According to RPBE, off-center B_Ir in Ir [No. 225] (remark: not checked against measurements) has a defect formation energy relative to the lowest-energy B site of 0.56 eV. At the LAK on r²SCAN geometries level, an In atom (bonded to 5 O; 2.26 Å from the defect) at an O vacancy holding one H (charge -1; as H on metal; the missing O was bonded to 3 In and 1 Zn; nearest metals In at 1.7 Å, In at 2.0 Å, In at 2.3 Å, In at 3.5 Å and In at 3.9 Å) in amorphous indium gallium zinc oxide with an atomic ratio of In:Ga:Zn = 10:1:1 (remark: such values missed their lab check, which had only other elements; a learned potential made the glass; it may ionize in a larger cell; metals trap two of the electrons, and in HSE06 such forms are almost never as stable as charge +1) shows a C_Q(¹¹⁵In) of 292 MHz. At the r²SCAN+rVV10 level, one CH4 molecule in hydrogenated amorphous silicon carbide (SiC:H) with 42% H (modelled as Si40C44H60) (at one cell's bottleneck, centred 1.52 Å from the nearest atom of the undisturbed glass, closest contact H to H 1.77 Å) (remark: not checked against measurements; the glass is a bond-switching model; a lower path may be missing) shows a percolation barrier for permeation through the glass, measured from the free gas of 1.45 eV, an overall diffusion barrier along the optimal minimum-energy path (MEP) through the glass, referenced to the lowest-energy site of 1.58 eV and a ZPE correction to the activation energy of permeation of 0.13 eV. At the BEEF-vdW on rev-vdW-DF2 geometries level, an ordered monolayer of the carboxylic acid C13H26O2 (R-COOH → RCOO* + H*, R = dodecyl, H* on a surface anion) on α-Al2O3 (surface orientation (0001), no adsorbates) (5.11 molecules per nm², 1 per cell) (remark: this kind of calculation missed its lab check; such changes were mostly too negative) shows a work function shift relative to the uncoated surface, from the vacuum potential step in the absence of band bending of -0.37 eV. According to r²SCAN + SOC + Boltzmann transport with a constant mean free path, TiOsSi [Ima2] (r2SCAN structure, axes c < a < b) (remark: the same calculation in r2SCAN missed its lab check; a component's sign depends on the scattering that is assumed; so anisotropic that a polycrystal's value can lie far from the mean) has an ordinary Hall coefficient for B ∥ a and ωcτ ≪ 1 at 295 K (RH < 0 for electrons) of -1.64 ×10⁻¹⁰ m³/C, a weak-field ordinary Hall coefficient at 295 K with the magnetic field along the b axis of 4.15 ×10⁻¹⁰ m³/C, a low-field ordinary Hall coefficient RH at 295 K for B ∥ c of -9.57 ×10⁻¹⁰ m³/C and an ordinary Hall coefficient R0 in the weak-field limit at 295 K, averaged over directions (negative for electron-like carriers) of -2.36 ×10⁻¹⁰ m³/C. At the r²SCAN+rVV10//rev-vdW-DF2 level, the reaction Al(hfac)(CH3)2* → Al(CH3)2* + hfac* on Rh(111) (hfac: hexafluoroacetylacetonate) (remark: this method puts whole depositions too far uphill; a bond is so stretched that an adsorbate may be little more than its pieces; the slab's lower magnetic state isn't used) shows a reaction energy at infinite separation of the adsorbed species of 1.03 eV. According to r²SCAN+rVV10//rev-vdW-DF2, CH3O* → CH3* + O* on Si/Ti-terminated Ti5Si3(0001) (remark: the same calculation in rev-vdW-DF2 missed its lab check; run without spin, with rev-vdW-DF2's change with spin added; the program warned about an electronic state) has an activation energy (Ea) relative to the adsorbed reactant state of 0.99 eV. According to r²SCAN+rVV10, the band of the rock of SiH3 bonded to Ge (2 modes per cell) at the reacting site after the step SiH3Cl(g) → SiH3* + Cl* (at the two atoms of one dimer (bare Ge and bare Ge)) on otherwise H-passivated Si(001)-(2×1) surface (2.4 nm² cell) (remark: not checked against measurements; this method's intensities are noisy on Si and Ge, and weak ones by twofold or more; the product may have lower forms) has an IR intensity per cell with the field normal to the surface of 0.6 km/mol. According to DFT-PBEsol, AlN [No. 186] (wurtzite structure, in tension along [2-1-10], other stresses relaxed) has a true stress σ at a tensile strain of 1% of 3.08 GPa, a true stress σ at a tensile strain of 2.5% of 7.42 GPa, a true stress σ at a tensile strain of 5% of 13.9 GPa, a true stress σ at a tensile strain of 7.5% of 19.6 GPa, a true stress σ at a tensile strain of 10% of 24.5 GPa and a true stress σ at a tensile strain of 12.5% of 28.4 GPa. According to r²SCAN+rVV10, rearranged NH2/NH-terminated amorphous Si3N4 after adsorption of 5.2 HCl/nm² (1.16 nm² cell) (remark: a rebuilt layer, which a real surface needn't reach; one patch of a glass that a learned potential made) has a VBM of the upper half of the slab vs. vacuum of -5.65 eV and a CBM of the slab's upper half vs. vacuum of -1.35 eV. At the DFT-PBEsol level, a single Ir adatom on Cu(111) under 1.5% of biaxial compression (remark: the same calculation in r2SCAN+rVV10 missed its lab check on metal adatoms) shows a ΔE_ads from the free atom (negative = exothermic) of -4.886 eV. According to B2GP-PLYP-D3(BJ)//ωB97X-D3(BJ), the gas-phase dissociative ionization e⁻ + Si(OMe)2 → Si(OMe)⁺ + OCH3 + 2 e⁻ (remark: not checked against measurements) has an Eth (thermochemical, 0 K) of 10.92 eV. At the BEEF-vdW + harmonic transition-state theory on rescaled rev-vdW-DF2 geometries and vibrations level, near-surface outward diffusion of atomic H in the Si-terminated NiSi2(111) slab (the most weakly bound atom of an adsorbed layer of 9.8 H atoms/nm² (5 per cell), with the others left on the surface, from its most stable site 2.58 to 5.16 Å deep to that up to 2.58 Å deep, no tunneling) (remark: not checked against measurements; almost no barrier, so only a formal rate) shows a log10 of the rate coefficient in 1/s at 200 °C of 12.7, a log10 of the rate coefficient in 1/s at 300 °C of 12.7 and a log10 of the rate coefficient in 1/s at 400 °C of 12.7. According to ωB97M-V//PBE0-D3(BJ), the gas-phase reaction [ZnCl(SH)]2 → 2 ZnCl(SH) (remark: not checked against measurements) has an enthalpy of dissociation at 298 K of 94.6 kJ/mol, a Gibbs energy change on reaction at 298 K and 1 bar of 43 kJ/mol, a Gibbs energy change on reaction at 500 K and 1 bar of 7 kJ/mol and a Gibbs energy change on reaction at 700 K and 1 bar of -29 kJ/mol. According to r²SCAN+rVV10, the reaction H(g) + SiH3* → SiH2* + H2(g) (abstraction by a radical) at a surface C atom on 4H-SiC(000-1) slab with the remaining surface sites capped by H atoms (a neighbouring C bears H, 0.98 nm² cell) has a zero-point correction to the adsorption energy of the unreacted molecule of 0.03 eV and a ΔE_ZPE of reaction, separated products minus separated reactants of 0.01 eV. According to HSE06 at r²SCAN's lattice, a nearest-neighbor Nb_Hf–C_O pair in monoclinic HfO2 (charge -1, at a 4-fold site of O, C1 symmetry) has a carbon–niobium bond distance in the defect center of 1.903 Å. At the DFT (r2SCAN) level, a molecule of O2 occupying an interstice in an amorphous oxide of In and Zn in the atomic ratio 1:5 (charge -2, as a peroxide ion, with O bonded to Zn at 1.93 Å, Zn at 2.25 Å, Zn at 2.30 Å, and O bonded to Zn at 2.13 Å, Zn at 2.20 Å, Zn at 2.24 Å) (remark: a learned potential made the glass) shows a d(O–O) of 1.504 Å, a highest harmonic vibrational frequency of the defect atoms (host fixed) of 828 1/cm and a mean Bader atomic charge QB of the specified O atoms of -0.74 e. At the rev-vdW-DF2 level, I adsorbed atomically on IrSi(011) with Si termination (axes b < a < c) (remark: this method missed its lab check on binding energies) shows an adsorption Gibbs free energy ΔG_ads(T, p) at T = 200 °C and p = 10 Pa, harmonic approximation of -1.57 eV, an adsorption Gibbs free energy ΔG_ads(T, p) at T = 300 °C and p = 10 Pa, harmonic approximation of -1.36 eV and an adsorption Gibbs free energy ΔG_ads(T, p) at T = 400 °C and p = 10 Pa, harmonic approximation of -1.16 eV. According to ωB97M-V//ωB97X-D3(BJ), the gas-phase release of a singly charged oxygen cation from BO2⁺ to form BO (remark: not checked against measurements; unsure, as CCSD(T) disagrees) has a 0 K dissociation energy of 6.48 eV. At the HSE06 on r²SCAN+rVV10 geometries level, ZrO2 (polar orthorhombic Pca2₁) doped with Gd on 6.25% of the cation sublattice and charge-balanced by vacancies on 1.56% of O sites ((001) film at -3% biaxial strain, one quasi-random Zr30Gd2O63 cell, uniform polarization reversal with oxygen crossing the cation planes, through Pbcm) (remark: not checked against measurements) shows an activation barrier for ferroelectric switching of 136.3 meV per formula unit. At the HSE06 on r²SCAN geometries level, an H atom (no metal; nearest O at 2.59 and 3.43 Å; H at 0.747 Å) at an O vacancy holding two H (charge +1; as H2; the missing O was bonded to 1 Ga and 2 Zn; nearest metals Ga at 1.8 Å, Zn at 2.6 Å, Zn at 2.8 Å, In at 3.1 Å and Ga at 3.7 Å) in low-density amorphous InGaZnO4 (4.75 g/cm³) (remark: a learned potential made the glass; the structure isn't a minimum in HSE06; this form is never the stable one in HSE06) shows a s contribution to the local spin moment in the PAW sphere of 0.001 electrons. According to r²SCAN + transition-state theory, the V_O-2H complex in a-InGaZnO with In:Ga:Zn = 1:1:4 (mean over sites) (remark: a learned potential made the glass; not checked against measurements) has a log10 of the hop rate (s⁻¹) for the lowest-barrier H jump between metal atoms, charge state 0, 100 °C of 2.7, a log10 of the hop rate (s⁻¹) for the lowest-barrier H jump between metal atoms, charge state 0, 250 °C of 5.5 and a log10 of the hop rate (s⁻¹) for the lowest-barrier H jump between metal atoms, charge state 0, 400 °C of 7.1. At the LAK on r²SCAN geometries level, an O atom (of a hydroxyl; neighbours Zn at 2.11 Å (which has 4 O), In at 2.22 Å (4 O), In at 2.26 Å (7 O); H at 0.967 Å; 0.97 Å from the defect) at interstitial H (charge -1; as a hydroxyl; nearest metals Ga at 2.4 Å, In at 2.5 Å, In at 2.6 Å, Zn at 2.7 Å and In at 3.0 Å) in amorphous indium gallium zinc oxide with an atomic ratio of In:Ga:Zn = 2:1:1 (remark: such values missed their lab check; a learned potential made the glass; it may ionize in a larger cell; metals trap two of the electrons, and in HSE06 such forms are almost never as stable as charge +1) shows a ¹⁷O quadrupolar coupling constant C_Q of -5.95 MHz and a quadrupole asymmetry parameter η of 0.52. According to PBEsol on r²SCAN+rVV10 geometries, a short-circuited Mo(110)/Hf0.5Zr0.5O2(001)/Mo(110) capacitor with a polar Pca2_1 film (8 cation planes thick, ordered alloy, bcc Mo strained to fit the film, abrupt single-domain model, polarization counted from cubic fluorite, with Nb in place of all the outermost cations and 1/2 O added for each outermost cation at its top interface, at the bottom electrode) (remark: the same calculation in r2SCAN+rVV10 missed its lab check; includes any change in the interface's bonding) has an electron barrier change ΔΦn upon polarization switching (away from the electrode minus toward it) of 0.20 eV.